First-principles data

Q: What does PBEsol give for an atomically thin sheet of GeSi3H?
A: The ionization potential is 4.40 eV.

Task: estimate the PBE result for a (010)-oriented surface of γ-aluminum hydride (film thickness 11.0 Å).
Answer: ionization potential 6.27 eV

Q: What does r²SCAN+rVV10 give for an atomically thin sheet of monoclinic yttrium bromide (YBr3) (space group C2/m, No. 12) (thickness of 3 layers)?
A: The ionization potential is 7.74 eV.

Task: estimate the LDA result for an atomically thin sheet of beta-H2NiO2 (thickness of 3 layers).
Answer: ionization potential 2.18 eV

Q: What does r²SCAN+rVV10 give for an atomically thin sheet of tetragonal LaBiO2I2 (space group P4mm, No. 99) (1L) (remark: doubtful)?
A: The ionization potential is 6.75 eV.

Q: What does PBEsol give for an atomically thin sheet of In2Sb2Te5Se (remark: doubtful)?
A: The ionization potential is 5.26 eV.

Q: What does HSE06@PBE give for a V_Se^0 center (4-fold site) in a sheet of Bi2OSe2 (20 atoms per supercell) (remark: doubtful)?
A: The ionization potential is 5.23 eV.

Q: What does LDA give for a (11-20)-oriented surface of trigonal AgCuBr2 (space group P3m1, No. 156) (film thickness 6.3 Å)?
A: The ionization potential is 5.65 eV.